HfN/2.2 nm HfO2/0.7 nm SiO2 (cap plane: 1 Al, O plane: 1 C + 2 N); our DFT code (PBE); threshold voltage: 0.0953 V; log10 gate leakage: -4.74 A/cm²; gate effective work function: 4.31 eV; work of separation W_sep: 7.61 J/m²
TiN-gated HfO2/SiO2 stack (t_HfO2 = 1.8 nm, t_SiO2 = 0.7 nm, Al ×1 and Ti ×1 in cap plane, V_O ×3 in O plane, vacancy ×4 in contact plane); our DFT code (r²SCAN); threshold voltage: 0.631 V; log10 gate leakage: -5.84 A/cm²; gate effective work function: 4.83 eV
TaC on 1.4 nm HfO2 and 0.5 nm SiO2, oxygen plane with 3 N, contact plane with 3 Ru; our DFT code (PBE); threshold voltage: 0.293 V; log10 gate leakage: -0.803 A/cm²; gate effective work function: 4.48 eV; work of separation W_sep: 5.46 J/m²
WC electrode on a bilayer dielectric of 2.6-nm-thick HfO2 and 0.7-nm-thick SiO2 with 4 rhenium atom(s) in the contact plane; our DFT code (PBE); threshold voltage: 0.682 V; log10 gate leakage: -10.3 A/cm²; number of channel carriers per unit area: 0.381 10¹²/cm²; gate effective work function: 4.90 eV; work of separation W_sep: 0.872 J/m²
HKMG stack (TiC gate, 2.1 nm HfO2, 0.5 nm SiO2 interlayer) with 1 Al at the cap plane, 3 atom(s) missing from the O plane, 4 missing from the contact plane and 4 N present in the second plane; our DFT code (PBE); threshold voltage: 0.743 V; log10 gate leakage: -7.31 A/cm²; number of channel carriers per unit area: 0.146 10¹²/cm²; gate effective work function: 4.94 eV; work of separation W_sep: 9.78 J/m²
MoC/HfO2 (2.2 nm)/SiO2 (1 nm) gate stack with 2 Y in the cap plane and 3 Ta plus 1 Ti in the contact plane; drift-diffusion with the PBEsol/HSE06 barrier; threshold voltage: 0.140 V
NbN/HfO2 (1.8 nm)/SiO2 (1 nm) gate stack with 1 Al in the cap plane, 3 N in the oxygen plane and 2 vacancies in the second plane; our DFT code (r²SCAN); threshold voltage: -0.220 V; log10 gate leakage: -3.38 A/cm²; gate effective work function: 4.00 eV
NbC/HfO2 (2.4 nm)/SiO2 (0.7 nm) stack with 1 Al and 2 Zr in the cap plane, 3 vacancies in the oxygen plane, 4 vacancies in the contact plane and 2 N in the second plane; our DFT code (PBE); threshold voltage: 0.568 V; log10 gate leakage: -8.28 A/cm²; number of channel carriers per unit area: 1.62 10¹²/cm²; gate effective work function: 4.78 eV; work of separation W_sep: 7.88 J/m²
ZrN/HfO2 (1.8 nm)/SiO2 (0.7 nm) stack with 3 Zr in the cap plane, 3 vacancies in the oxygen plane and 4 vacancies in the contact plane; VASP (PBE); threshold voltage: 0.0846 V; number of channel carriers per unit area: 9.65 10¹²/cm²; gate effective work function: 4.29 eV